Computed values

TiGeO4 in Cmcm by r²SCAN (remark: the crystal is unstable) → O2 release energy 4.63 eV per molecule